Simulation summary

hybrid DFT (HSE06) gives a thin film exposing the (110) face of LaCN2F (about 13 Å thick (on the ordered crystal's own axes)) a valence band maximum below the vacuum level of 6.00 eV.
DFT (r2SCAN) gives a (0001) film of MnPt2Ni9 (about 12 Å thick ({111} on the underlying cubic axes)) a work function of 4.89 eV.
hybrid DFT (HSE06) predicts that AgBa8As5 [I-4] has a calculated largest Eg near the Fermi energy of 1.536 eV and a calculated energy of the lowest unoccupied state relative to the highest occupied state of 1.536 eV.
DFT-PBEsol gives the (100) surface plane of FeB (iron monoboride) [Cmcm] (5.7 Å film) a work function of 4.79 eV. As measured, FeB (Pnma) has a work function of 3.6 eV.
PBEsol+DMFT predicts that the (010) surface of Mn2ZrWO8 [Cmmm] (10.5 Å film) (remark: not the ground state) has a largest persistent d-electron local moment in the paramagnet of 3.914 μB and a largest instantaneous d-shell moment m_inst of 3.991 μB.
rMS-RPBEl predicts that Pt substituting for Ni in YNi4Zn8 [C2/m] (1 in 8) (remark: doubtful: it includes the strain energy of another functional's geometry) has a substitutional energy of -0.85 eV.
r2SCAN+rVV10 predicts that Rh substituting for Si in β-Y2Si2O7 [C2/m] (1 in 6) has a net spin magnetisation per cell of 1 μB and a maximum local spin moment of 0.498 μB.
DFT (r2SCAN) predicts that the (001) surface plane of IrTa [Pmma] (9.6 Å film) has a surface energy of 2.46 J/m^2.